DFT results

Au3Sb (Cmcm, No. 63)
functional: r2SCAN meta-GGA
Im ε_inter at ħω = 3 eV: 13
Im ε_inter at ħω = 5 eV: 5.5